Computed values

With rev-vdW-DF2, we obtain for one substitutional magnesium atom on the molybdenum sublattice 1.2 Å below the hexagonal MoSi2(10-11) surface terminated by silicon (magnesium relaxes away from the ideal site) a height of Mg above the clean surface's top atoms of -0.16 Å, a displacement of Mg from the lattice site of 1.12 Å, a distance from Mg to the nearest Si of 2.67 Å, a distance from Mg to the nearest Mo of 3.17 Å, a Bader charge of Mg of 1.42 e and a largest displacement of a host atom of 0.37 Å.

With rev-vdW-DF2, we obtain for Mg substituting for one Co atom in the top layer of Co/Si-terminated CoSi2(110) (magnesium relaxes away from the ideal site) a height of Mg above the clean surface's top atoms of 0.96 Å, a displacement of Mg from the lattice site of 0.96 Å, a distance from Mg to the nearest Si of 2.72 Å, a Bader charge of Mg of 1.34 e and a largest displacement of a host atom of 0.30 Å.